We ran r2SCAN on titanium palladium antimonide (TiPd8Sb2) in Immm and found that its average atomic basin volume of titanium from Bader analysis is 9.7 Å³, its average atomic basin volume of palladium from Bader analysis is 17.0 Å³ and its average atomic basin volume of antimony from Bader analysis is 17.9 Å³.
When Hf4RhAu in P4/mmm is calculated with r2SCAN, the per-atom electron population of the occupied Hf(5d) states is 3.0, the normalized first moment of the occupied Hf 5d projected density of states about E_F is -1.89 eV, the per-atom electron population of the occupied Rh(4d) states is 8.3, the normalized first moment of the occupied Rh 4d projected density of states about E_F is -3.17 eV, the per-atom electron population of the occupied Au(5d) states is 9.5 and the normalized first moment of the occupied Au 5d projected density of states about E_F is -5.31 eV.
When the La-Rh-Pd-In compound La3RhPd2In3 in P-62m is calculated with r2SCAN, the spectral extent of optical hyperbolicity is 0.00 eV and the mean imaginary part of the interband dielectric function from 800 to 2500 nm is 33.
We ran r2SCAN on yttrium rhodium antimonide (Y2Rh2Sb) in Immm and found that its volume-specific absorption cross-section σ_abs/V of a small sphere in H₂O (400–700 nm) is 14 μm²/μm³ and its volume-specific absorption cross-section σ_abs/V of a small sphere in H₂O (700–1350 nm) is 6.6 μm²/μm³.
We ran r²SCAN+rVV10 on SrSnTe2 in P4/mmm and found that its incompressibility is 41 GPa.
When RbYbI3 in Pnma is calculated with r²SCAN+rVV10, the conduction-band effective mass is 0.59 m_0.
When potassium silver hydride (K3AgH4) in Imm2 is calculated with r2SCAN, the E(VB) − E(VB−1) is 0.00 eV.
We ran r²SCAN shifted to the HSE06 gap on rubidium magnesium hydride (Rb2MgH4) in Pnma and found that its photon energy hν at the 1 per micron onset of direct absorption is 5.15 eV, its calculated absorption onset energy minus bandgap is 0.18 eV, its photon energy hν at the 10 per micron onset of direct absorption is 5.39 eV, its α_direct at λ = 589 nm is 0.00 per μm and its ideal solar cell efficiency for a 0.5 μm thick absorber with direct absorption only is 0.0 %.
When the La-Pd-Ga compound LaPd3Ga2 in P6/mmm is calculated with r2SCAN, the plasma frequency is 5.14 eV, the Fermi velocity v_F (rms) is 6.31 ×10⁵ m/s, the interconnect figure of merit ρλ is 12.8 ×10⁻¹⁶ Ω m², the minimum plasma frequency is 3.66 eV, the maximum plasma energy ħω_p is 7.25 eV and the resistivity–mean free path product along the best axis is 7.37 ×10⁻¹⁶ Ω m².
When the La-Ru-Ga compound LaRuGa5 in P4/mmm is calculated with r2SCAN, the Re(ε) at 633 nm is 0.47 and the ε″(633 nm) is 18.
When lithium calcium fluoride (LiCa4F10) in C2/m is calculated with r2SCAN, the density of states effective mass for electrons is 4.2 m_0, the effective density of states at the conduction band edge at 300 K is 2.2e+20 cm^-3, the hole effective mass m_p* is 3.4 m_0, the density-of-states mass m_d* for holes is 4.4 m_0, the N_V (300 K) is 2.3e+20 cm^-3 and the E(VB) − E(VB−1) in the spin channel of the valence-band maximum is 0.00 eV.
When Gd2Cu(SO4)2(TeO3)2 in P-1 is calculated with r²SCAN+U, the per-atom electron population of the occupied Gd(5d) states is 1.1, the centre of gravity of the occupied Gd 5d states with respect to the top of the valence band is -3.64 eV, the per-atom electron population of the occupied Gd(4f) states is 7.1, the centre of gravity of the occupied Gd 4f states with respect to the top of the valence band is -2.85 eV, the per-atom electron population of the occupied Cu(3d) states is 9.2 and the centre of gravity of the occupied Cu 3d states with respect to the top of the valence band is -3.00 eV.
When Ag2Cu3F8 in C2/m is calculated with r²SCAN shifted to the HSE06 gap, the refractive index at 39° from [001] at a wavelength of 589 nm is 1.58, the refractive index for 589 nm light polarised parallel to the b-axis is 1.68 and the n(589 nm) at 45° from the a axis is 1.69.
We ran r2SCAN on the Mg-Ni-Rh compound MgNiRh in Imma and found that its worst-axis resistivity scaling figure of merit ρ_0 × λ is 12.1 ×10⁻¹⁶ Ω m².
When SrTi(AsO4)2 in C2/m is calculated with r2SCAN, the r2SCAN band gap before spin-orbit correction is 2.85 eV.
When rubidium silver scandium telluride (RbAg2Sc3Te6) in C2/m is calculated with r²SCAN+rVV10, the formation energy from the elements is -1.11 eV per atom.